Computed values

- Co2ZnSi [P-6m2], (0001) surface: r2SCAN meta-GGA surface energy 1.6 J/m2
- W4Tc [No. 131], (110) slab: r2SCAN meta-GGA surface energy 3.7 J/m2
- Ba4Mn2TaSbO11F [I41md], (101) surface: r2SCAN meta-GGA (remark: may be polar) surface energy 1.0 J/m2
- Sr2FeRuO6 [C2/m], (100) surface: r2SCAN meta-GGA (remark: may be polar) surface energy 1.3 J/m2
- Zn3Fe2SiS8 [Pc], (110) surface: r2SCAN meta-GGA surface energy 0.5 J/m2
- V8MoGe [No. 10], (001) slab: r2SCAN meta-GGA surface energy 2.4 J/m2
- SrHfS4 [No. 4], (001) slab: r2SCAN+rVV10 surface energy 0.6 J/m2
- Mn5Fe5Si6 [No. 38], (010) slab: r2SCAN meta-GGA surface energy 2.1 J/m2
- Mn3Ga [No. 221], (111) slab: r2SCAN meta-GGA surface energy 1.4 J/m2
- YCo [No. 166], (0001) slab: r2SCAN meta-GGA surface energy 0.7 J/m2
- Rb7Cu6O13 [No. 63], (021) slab: r2SCAN+U (remark: may be polar) surface energy 0.2 J/m2
- TaRhCu [No. 63], (010) slab: r2SCAN meta-GGA surface energy 2.1 J/m2